Calculated properties

formula	symmetry	system	functional	result
orthorhombic BaSrTi2O6 (barium strontium titanium oxide)	Amm2	(001) in-plane biaxial strain of +2.4%, no out-of-plane cell relaxation	DFT (PBEsol)	lowest zone-centre optic mode frequency (negative when imaginary) -192.9 cm-1
monoclinic Mg3ZnO4 (magnesium zinc oxide)	C2/m	-3.6% (001) biaxial strain	GW (G0W0 from PBE)	computed band gap 5.90 eV